Simulation summary

formula; symmetry; functional; remark; excess enthalpy over a mechanical mixture of I4̄ La₅LiS₈ and I4̄ Y₅LiS₈ [meV atom⁻¹]
La2Y3LiS8; P1; MACE-MPA-0 (machine-learned potential); doubtful: the cell and its end members may not have kept one structure; 13.86